DFT results

When Cu_4 cluster on monolayer WS2 (most stable isomer lying flat on the surface) is calculated with r2SCAN+rVV10, the shortest Cu-Cu distance within the cluster is 2.27 Å, the shortest distance to a surface S atom is 2.20 Å, the net Bader charge on the cluster is 0.52 e, the net Hirshfeld spin moment on the cluster is 0.0 μB and the adhesion energy against the free cluster frozen in this shape (positive if bound) is 2.49 eV. When a 6-atom copper nucleus on the clean distorted cubic TaN(100) surface (lowest in energy among the heaped or upright isomers) is calculated with PBEsol (remark: a soft, vacancy-free slab, unlike the real crystal), the shortest Cu-Cu distance within the cluster is 2.34 Å, the shortest distance to a surface N atom is 1.95 Å, the net Bader charge on the cluster is -0.39 e, the net Hirshfeld spin moment on the cluster is 0.0 μB and the adhesion energy against the free cluster frozen in this shape (positive if bound) is 6.89 eV. We ran r2SCAN+rVV10 on a 4-atom Cu nanocluster on Ru(0001) with O occupying 25% of the hcp hollows in a (2×2) superstructure (most stable isomer lying flat on the surface) (remark: the slab's magnetism may be an artefact) and found that its shortest Cu-Cu distance within the cluster is 2.35 Å, its shortest distance to a surface O atom is 1.98 Å, its net Bader charge on the cluster is 0.89 e, its net Hirshfeld spin moment on the cluster is 0.0 μB and its adhesion energy against the free cluster frozen in this shape (positive if bound) is 7.66 eV. When Cu_2 adsorbed on O-for-N substituted TiN(111) (the next N layer fully replaced by O) (most stable isomer lying flat on the surface) is calculated with r2SCAN+rVV10 (remark: an idealized termination), the shortest Cu-Cu distance within the cluster is 2.29 Å, the shortest distance to a surface O atom is 1.87 Å, the net Bader charge on the cluster is 0.78 e, the net Hirshfeld spin moment on the cluster is 0.8 μB and the adhesion energy against the free cluster frozen in this shape (positive if bound) is 1.81 eV. We ran r2SCAN+rVV10 on a 2-atom Cu cluster on α-cristobalite SiO2(101) with 4.9 single silanols per nm² (lowest flat-lying form) (remark: may include a change of the surface itself) and found that its shortest Cu-Cu distance within the cluster is 2.20 Å, its shortest distance to a surface O atom is 1.94 Å, its net Bader charge on the cluster is 0.13 e, its net Hirshfeld spin moment on the cluster is 0.0 μB and its adhesion energy against the free cluster frozen in this shape (positive if bound) is 1.37 eV. When the Cu_3 cluster on the clean wurtzite ZnO(10-10) surface (lowest in energy among the heaped or upright isomers) is calculated with r2SCAN+rVV10, the shortest Cu-Cu distance within the cluster is 2.26 Å, the shortest distance to a surface O atom is 1.89 Å, the net Bader charge on the cluster is 0.64 e, the net Hirshfeld spin moment on the cluster is 0.0 μB and the adhesion energy against the free cluster frozen in this shape (positive if bound) is 3.80 eV. When 2-atom Cu cluster on the clean buckled-dimer Si(100)-p(2×2) surface (most stable isomer lying flat on the surface) is calculated with r2SCAN+rVV10 (remark: may include a change of the surface itself), the shortest Cu-Cu distance within the cluster is 2.45 Å, the shortest distance to a surface Si atom is 2.28 Å, the net Bader charge on the cluster is 0.06 e, the net Hirshfeld spin moment on the cluster is 0.0 μB and the adhesion energy against the free cluster frozen in this shape (positive if bound) is 5.04 eV. We ran r2SCAN+rVV10 on a 6-atom Cu cluster on monolayer MoS2 (lowest heaped or upright form) and found that its shortest Cu-Cu distance within the cluster is 2.34 Å, its shortest distance to a surface S atom is 2.22 Å, its net Bader charge on the cluster is 0.85 e, its net Hirshfeld spin moment on the cluster is 0.0 μB and its adhesion energy against the free cluster frozen in this shape (positive if bound) is 4.00 eV.